Hg3GeO4 (#1), under biaxial strain of +1.5% in the (100) plane by r²SCAN+D3(BJ) -> energy difference ΔE with respect to the unstrained lattice 2.003 meV per atom, average in-plane stress (tensile positive) 1.449 GPa
AgF2H (#166) by PBEsol -> electron effective mass 0.55 m_e
IrNiGe2Si2 (R-3m) by MACE-MPA-0 (machine-learned potential) -> C44 39.88 GPa, Poisson's ratio (Voigt–Reuss–Hill average) 0.396, polycrystalline longitudinal sound velocity 4.981 km s⁻¹, speed of sound (shear waves, polycrystal) 2.064 km s⁻¹, Debye temperature ΘD from the average sound velocity 278.4 K
AlCoFe6 (#123) by SevenNet-l3i5 (machine-learned potential) -> C44 144.3 GPa, Poisson's ratio (Voigt–Reuss–Hill average) 0.355, polycrystalline longitudinal sound velocity 6.398 km s⁻¹, speed of sound (shear waves, polycrystal) 3.029 km s⁻¹, Debye temperature ΘD from the average sound velocity 449.2 K